compound; space group; case; functional; remark; result
CsHS2O7; P-1; (001) surface, 8.6 Å film; HISS+SOC; -; calculated smallest valence-to-conduction band gap at the same k-point 7.875 eV
Ba2Au4AgZn3; C222; -; SG4; -; density of electronic states g(E) within roughly 0.4 eV on either side of the Fermi level 0.411 states/eV per atom
Pd₆CuAl₂(100) surface; Fmmm, no. 69; 4.0 Å thin film; HSE06; doubtful: it includes the strain energy of another functional's geometry; γ_surf 1.51 J m⁻²
HfCrFeAl; F4̄3m, no. 216; Os replacing Fe, sublattice concentration 1/8; r2SCAN; doubtful; "unit-cell parameter a 6.191 angstrom; ⟨d⟩ from the doped site to its 8 NNs 2.711 angstrom; relative change in mean atomic volume 0.852 %"
BaS₂(010) surface; C2/c, no. 15; 4.7 Å thin film; SCAN; -; ionization potential (IP) 5.48 eV
SrH2S2; P-3m1; sheet, 1 layer; rVV10; -; electron affinity 1.66 eV
Fe3Sn; Pm-3m; (111) surface, 8.6 Å film; PBEsol; doubtful; "density of electronic states g(E) within roughly 0.2 eV on either side of the Fermi level 0.733 states/eV per atom; near-E_F spin polarization -28.73 %"
ilmenite-type LiNbO3; R-3; Rh substituting for Nb, 1 in 8; PBEsol; -; "unit-cell parameter a 5.170 angstrom; lattice parameter c 14.14 angstrom; ⟨d⟩ from the doped site to its 6 NNs 1.966 angstrom; relative change in mean atomic volume -0.988 %"
Nb3WMo4; P4/mmm; neutral Nb vacancy (site 1 of 2), 32-atom cell; r2SCAN; -; density of electronic states g(E) within roughly 0.4 eV on either side of the Fermi level 0.666 states/eV per atom
Bi₆MoO₁₂; R3̄, no. 148; P replacing O (next to 2 Bi), sublattice concentration 1/24; HSE06; doubtful: the cells may differ in a second way, such as a distortion that only some of them made, so their differences needn't come from the stated change; substitution energy E_sub 4.73 eV
V₃CrMn(001) surface; Cmcm, no. 63; 8.1 Å thin film; r2SCAN; -; calculated VBM–CBM gap 0.00 eV
MgPd₂(001) surface; Pnma, no. 62; 12.2 Å thin film; r2SCAN; -; WF 4.09 eV